Q: What does HSE06 give for a (010) slab of PtPd₅ (#12) (4.1 Å film)?
A: The electronic density of states near the Fermi level (within about 0.2 eV) is 1.282 states/eV per atom.

Task: estimate the rVV10 result for N substituting for S (site 2 of 5) in Hf2TaS5Te (P1) (1 in 20).
Answer: energy of substitution 0.46 eV

Q: What does LDA give for TaHf₂S₄Se₂ (#8) (remark: doubtful: it includes the strain energy of another functional's geometry)?
A: The formation energy from the elements is -1.25 eV/atom.

Task: estimate the PET-OMat-S (machine-learned potential) result for Fe_Pt× in Fe₃Pt₂Ni₃ (#47) (32-atom cell, from the pure elements).
Answer: formation energy 0.80 eV

Task: estimate the r2SCAN result for a (001) slab of orthorhombic perovskite CaZrO₃ (8.3 Å film).
Answer: ionization potential 6.10 eV

Task: estimate the MACE-MPA-0 (machine-learned potential) result for As_Nb in fergusonite YNbO₄ (1 in 4).
Answer: energy of substitution 4.57 eV

Task: estimate the HSE06 result for Re_Mg in wurtzite MgTe (1 in 24) (remark: doubtful: it includes the strain energy of another functional's geometry).
Answer: energy of substitution 5.10 eV

Task: estimate the PBEsol+D3(BJ) result for Ba₄SrMg₃Si₄ (#6) (remark: doubtful: it includes the strain energy of another functional's geometry).
Answer: alloy formation enthalpy from the Pnma parent compounds BaSrSi and BaMgSi 22.95 meV/atom

Task: estimate the HSE06 result for Va_Ga× in NbV₂Ga₂ (#12) (30-atom cell, from the pure elements) (remark: doubtful: it includes the strain energy of another functional's geometry).
Answer: formation energy 3.33 eV

Task: estimate the r2SCAN result for Va_Zr× (site 2 of 2) in YHf₂Zr₃N₆ (#2) (36-atom cell).
Answer: electronic density of states near the Fermi level (within about 0.4 eV) 0.244 states/eV per atom

Task: estimate the r2SCAN result for MgAgZn₂ (#119).
Answer: a 4.170 Å, unit-cell parameter c 7.384 Å, density ρ 6.802 g/cm^3, average nearest-neighbor distance 2.785 Å and minimum distance between any two atoms 2.785 Å

Task: estimate the PBEsol result for Hf₂GaN (#166).
Answer: atomic volume 15.1 Å^3/atom

Task: estimate the r2SCAN result for a (11-20)-oriented film of Mo₂C (about 10 Å thick).
Answer: work function φ 4.02 eV

Task: estimate the r2SCAN result for Al₄GaP₂As₃ (#8).
Answer: mean nearest-neighbour (NN) distance of aluminum for a coordination number of 4 2.419 Å and mean nearest-neighbour (NN) distance of gallium for a coordination number of 4 2.429 Å

Task: estimate the MACE-MPA-0 (machine-learned potential) result for BaLaO₂I (#107).
Answer: K0 36 GPa

Q: What does PBEsol give for Re_Mg in calcium titanate-type MgAl₂O₄ (1 in 6)?
A: The cell spin magnetic moment is 1 μB and the largest local spin magnetic moment μ_spin is 0.582 μB.

Q: What does r2SCAN give for Co_As× (site 2 of 3) in La₂Co₃PtAs₄ (#115) (30-atom cell)?
A: The electronic density of states near the Fermi level (within about 0.4 eV) is 0.514 states/eV per atom, the spin polarisation of the electronic states near the Fermi level is -14.33 %, the cell spin magnetic moment is 7.265 μB and the largest local spin magnetic moment μ_spin is 1.918 μB.

Task: estimate the HISS result for a (10-10) slab of Ti₅Ni₇ (#164) (12.4 Å film).
Answer: calculated Eg 0.00 eV

Task: estimate the HSEsol result for a (010) slab of CrZrTaC₃ (#44) (6.7 Å film).
Answer: electronic density of states near the Fermi level (within about 0.2 eV) 0.204 states/eV per atom, spin polarisation of the electronic states near the Fermi level 29.72 % and largest local spin magnetic moment μ_spin 2.583 μB

Task: estimate the HISS result for Co_Nb in WC-type NbN (1 in 18).
Answer: electronic density of states near the Fermi level (within about 0.4 eV) 0.045 states/eV per atom

Task: estimate the PBEsol result for a (110) slab of MoPt₅Cu₄ (#123) (5.8 Å film).
Answer: work function φ 5.29 eV

Q: What does r2SCAN give for HfNbCS (#187)?
A: The electronic density of states near the Fermi level (within about 0.2 eV) is 0.330 states/eV per atom, the Hill shear modulus is 124.2 GPa, the E_VRH is 307.1 GPa, the single-crystal elastic constant C11 is 338.8 GPa, the single-crystal elastic constant C12 is 103.5 GPa and the single-crystal elastic constant C13 is 126.8 GPa.

Q: What does PBEsol give for Gd substituting for Sc in delafossite ScCuO2 (R-3m) (1 in 7)?
A: The a is 3.261 Å, the unit-cell parameter c is 16.98 Å, the mean dopant–neighbour distance over the 6 closest atoms is 2.272 Å and the per-atom volume change ΔV/V0 is 3.336 %.

Q: What does BLYP give for MgScRuIrZn₂ (#1)?
A: The electronic density of states near the Fermi level (within about 0.4 eV) is 0.480 states/eV per atom.